First-principles data

| crystal | symmetry | system | theory | remark | result |
|---|---|---|---|---|---|
| L12 Fe3Pt | - | Pd_Pt, 1 of 8 replaced | PBEsol | - | substitutional energy 0.56 eV |
| Sr3Au2Rh2Ge4 | C2/m | Co substituting for Rh, 1 in 6 | r2SCAN | - | substitutional energy 1.27 eV |
| tetragonal strontium iron phosphide SrFe2P2(101) slab | I4/mmm, #139 | 10.7 Å slab | PBEsol | - | average nearest-neighbor distance 2.347 Å; film thickness measured between the outermost atomic centers 9.684 Å; shortest interatomic contact 2.143 Å |
| L12 NbRh3(311) slab | - | 7.0 Å slab | r2SCAN | - | surface energy γ 2.91 J/m² |
| WPt2Cu | P4/mmm | (110) surface, 3.9 Å film | PET-MAD-S 1.6 (machine-learned potential) | - | surface energy γ 2.49 J/m² |
| monoclinic ordered SnS1.5Se0.5 | Cm, #8 | 2D sheet, 1L | HSE06@PBE | doubtful | CBM depth below vacuum 5.09 eV |
| tetragonal intermetallic Ca2MgAg4Al3 | P-4m2, #115 | Ti_Ca, doped with 25% titanium | PBEsol | - | ΔV/V (per-atom volumes) -8.663 % |
| β-GaSe | - | Fe_Se, 1 of 16 replaced | r2SCAN+D3(BJ) | doubtful: the moment doesn't fit the electron count, so bands are partly filled on this k-mesh | net spin magnetisation per cell 3.126 μ_B; highest spin magnetic moment among all atomic sites 3.137 μ_B |
| trigonal ordered In0.25Ga0.5Al0.25P | P3m1, #156 | Pb_In, 1 of 4 replaced | HSE06 | - | substitutional energy 2.01 eV |
| monoclinic ordered Ge0.875Si0.125 | Pm, #6 | Va_Si (q = 0) (site 1 of 2), 32-atom host supercell, Si-rich regime | HSE06 | doubtful: it includes the strain energy of another functional's geometry | formation enthalpy 2.96 eV |
| In2GaAs2Sb | P-3m1 | (10-10) surface, 13.6 Å film | HSE06 | - | N(E) within ~0.2 eV of E_F 0.452 states/eV per atom |
| tetragonal tantalum tungsten carbide Ta2WC3(001) slab | I4/mmm, #139 | 19.8 Å slab | r2SCAN+rVV10+SOC | - | workfunction 3.94 eV |
| Zr2CrZn | P4/mmm | Ti substituting for Cr, 1 in 8 | PET-OMat-S (machine-learned potential) | - | substitutional energy -0.15 eV |
| cubic scandium zirconium nitride ScZr3N | Pm-3m, #221 | Va_Zr (q = 0), supercell size: 35 atoms, reference: pure elements | MS-PBEl | doubtful: it includes the strain energy of another functional's geometry | formation enthalpy 3.16 eV |
| rhombohedral K3TaSeTe3 | R3m, #160 | Sb_Te, 1 of 12 replaced | PBEsol | - | net spin magnetisation per cell 1 μ_B; highest spin magnetic moment among all atomic sites 0.254 μ_B |
| trigonal intermetallic SrLaIr2Ga2(11-20) slab | P-3m1, #164 | 6.4 Å slab | r2SCAN+rVV10+SOC | - | N(E) within ~0.2 eV of E_F 0.604 states/eV per atom |
| tetragonal intermetallic Pd4Cu(110) slab | I4/mmm, #139 | 7.7 Å slab | BEEF-vdW | - | N(E) within ~0.2 eV of E_F 1.590 states/eV per atom |
| tetragonal intermetallic CoNiAgAl3 | I4/mmm, #139 | - | HISS | - | volume 13.0 A^3/atom |
| SiBiSe3 | R-3 | Al substituting for Si, 1 in 6 | rVV10 | - | substitutional energy -0.19 eV |
| monoclinic rubidium platinum telluride Rb2PtTe2 | C2/m, #12 | Fe_Pt, 1 of 7 replaced | PET-OMat-S (machine-learned potential) | - | substitutional energy 1.50 eV |
| orthorhombic Hf3Zr4Sc5Co2Bi4 | Amm2, #38 | - | r2SCAN | - | volume 21.9 A^3/atom |
| intermetallic Y3Rh2Sn | - | (101) slab, ~10 Å thick, indexed on the ordered crystal's axes, outermost Rh replaced by Pt | HSE06 | - | workfunction 3.68 eV |
| CeCuOTe | P4/nmm | (100) surface, 6.0 Å film | PBEsol | - | workfunction 2.73 eV |
| Cu2ZrSSeTe | C2/m | (001) surface, 21.1 Å film | HSE06 | - | VBM depth below vacuum 4.62 eV |